Calculated properties

ThNiAl (P-62m) was studied in r²SCAN, where its reflectivity (450 nm) equals 57 %, its reflectivity (550 nm) equals 55 %, its reflectivity (633 nm) equals 62 % and its reflectivity (650 nm) equals 62 %.
trigonal TaCrGaC (P3̄m1) was studied in r²SCAN, where its reflectivity (450 nm) equals 49 %, its reflectivity (550 nm) equals 51 %, its reflectivity (633 nm) equals 51 % and its reflectivity (650 nm) equals 52 %.
cubic La₄RuZn (F4̄3m) was studied in r²SCAN, where its reflectivity (450 nm) equals 57 %, its reflectivity (550 nm) equals 61 %, its reflectivity (633 nm) equals 64 % and its reflectivity (650 nm) equals 64 %.
Within r²SCAN, AgAuO2 (I4122) is found to have a reflectivity (450 nm) of 21 %, a reflectivity (550 nm) of 17 %, a reflectivity (633 nm) of 29 % and a reflectivity (650 nm) of 31 %.
monoclinic Sr₂GaBiP (P2₁/m) was studied in r2SCAN+rVV10, where its reflectivity (450 nm) equals 34 %, its reflectivity (550 nm) equals 32 %, its reflectivity (633 nm) equals 34 % and its reflectivity (650 nm) equals 36 %.
cubic HoIr₂ (Fd3̄m) was studied in r²SCAN, where its reflectivity (450 nm) equals 66 %, its reflectivity (550 nm) equals 67 %, its reflectivity (633 nm) equals 66 % and its reflectivity (650 nm) equals 66 %.
Within r²SCAN, ScIr6Al5 (Immm) is found to have a reflectivity (450 nm) of 42 %, a reflectivity (550 nm) of 44 %, a reflectivity (633 nm) of 46 % and a reflectivity (650 nm) of 46 %.
monoclinic Y₄Ni₃Pt (Pm) was studied in r²SCAN, where its reflectivity (450 nm) equals 55 %, its reflectivity (550 nm) equals 57 %, its reflectivity (633 nm) equals 57 % and its reflectivity (650 nm) equals 57 %.